Task: estimate the r²SCAN result for AlNi2Sc2 in No. 15.
Answer: elastic modulus c11 188 GPa, elastic modulus c12 90.7 GPa, elastic modulus c13 82.4 GPa, elastic modulus c22 154 GPa, elastic modulus c23 85.9 GPa and elastic modulus c33 170 GPa

Q: What does r2SCAN+rVV10 give for C7H15NaO7Te in No. 4?
A: The elastic modulus c44 is 12.1 GPa, the elastic modulus c55 is 8.5 GPa, the elastic modulus c66 is 11.2 GPa, the elastic modulus c15 is -1.2 GPa, the elastic modulus c25 is 2.3 GPa and the elastic modulus c35 is -0.7 GPa.

Task: estimate the r²SCAN result for RhRu6V5 in No. 71.
Answer: elastic modulus c11 401 GPa, elastic modulus c12 232 GPa, elastic modulus c13 195 GPa, elastic modulus c22 358 GPa, elastic modulus c23 225 GPa and elastic modulus c33 398 GPa

Q: What does r²SCAN give for NiMoW2B3 in No. 63?
A: The elastic modulus c11 is 567 GPa, the elastic modulus c12 is 246 GPa, the elastic modulus c13 is 219 GPa, the elastic modulus c22 is 593 GPa, the elastic modulus c23 is 179 GPa and the elastic modulus c33 is 626 GPa.

Task: estimate the r²SCAN result for Au2Ti3 in No. 139.
Answer: elastic modulus c11 178 GPa, elastic modulus c12 133 GPa, elastic modulus c13 105 GPa, elastic modulus c33 220 GPa, elastic modulus c44 65.1 GPa and elastic modulus c66 96.4 GPa

Q: What does r2SCAN+U give for V3FeZn2O11 in No. 2?
A: The elastic modulus c44 is 40.2 GPa, the elastic modulus c55 is 31.6 GPa, the elastic modulus c66 is 38.7 GPa, the elastic modulus c14 is -3.1 GPa, the elastic modulus c15 is 1.7 GPa and the elastic modulus c16 is -5.5 GPa.

Task: estimate the r²SCAN result for Y3Rh2Ge4 in C2/m.
Answer: elastic modulus c44 44.9 GPa, elastic modulus c55 51.2 GPa, elastic modulus c66 75.4 GPa, elastic modulus c15 9.4 GPa, elastic modulus c25 1.4 GPa and elastic modulus c35 -27.2 GPa

Task: estimate the r2SCAN+rVV10 result for C13H9BCl3N in No. 2.
Answer: elastic modulus c45 1.5 GPa, elastic modulus c46 -1.9 GPa and elastic modulus c56 0.0 GPa